When a Cl atom (in Cl3Zr; bonded to Zr, and to Hf of the surface; one of 2 alike) of reacted ZrCl4 (split into Cl3Zr (on Hf and O) and Cl (on Hf)) on hydroxylated monoclinic HfO2(-111) surface (2.3 terminal OH/nm², 2.3 bridging OH/nm²) (surface coverage 0.76 nm⁻²) is calculated with r²SCAN ΔSCF on r²SCAN+rVV10 geometries (remark: its lab check passed, but had no case like this; other products may be lower), the binding energy E_b of the chlorine 2p3/2 level with respect to the vacuum level of the surface without adsorbates (calibrated to one measured line) is 203.77 eV.

When a Cl atom (in CH3Cl2HfO; bonded to Hf; Cl-Hf 2.39 Å) of the adsorbed product of the step O-HfCl3* + MeOH → O-HfCl2(OMe)* + HCl (earlier: HfCl4 binds at O-H and loses Cl as HCl) on (101) surface of α-cristobalite SiO2 with a single-silanol density of 4.9 nm⁻² (surface coverage 0.61 nm⁻²) is calculated with r²SCAN ΔSCF on r²SCAN+rVV10 geometries (remark: its lab check passed, but had no case like this; the product may have lower forms), the binding energy E_b of the chlorine 2p3/2 level with respect to the vacuum level of the surface without adsorbates (calibrated to one measured line) is 204.80 eV.

We ran HSE06 ΔSCF on r²SCAN+rVV10 geometries on a Cl atom (bonded to Ta, and to Al of the surface; Cl-Ta 2.62 Å, Cl-surface Al 2.19 Å) of intact adsorbed TaCl5 on amorphous Al2O3 with 7.2 F per nm² (coverage 0.90 per nm²) (remark: its lab check passed, but had no case like this; one small patch, and a learned potential made the glass; the surface is metastable, as it has a lower form; a bond of the surface opens) and found that its binding energy E_b of the chlorine 2p3/2 level with respect to the vacuum level of the surface without adsorbates (calibrated to one measured line) is 206.10 eV.

When a Cl atom (in Cl3Ti; bonded to Ti, and to Ru of the surface; one of 2 alike) of the adsorbed product of the step TiCl4 → TiCl3* + Cl* on bare Ru(0001) surface (surface coverage 0.99 nm⁻²) is calculated with RPBE ΔSCF on r²SCAN+rVV10 geometries (remark: its lab check passed, but had no case like this; the product may have lower forms), the Cl 2p3/2 binding energy (referenced to the Fermi level, calibrated to one measured line) is 198.73 eV.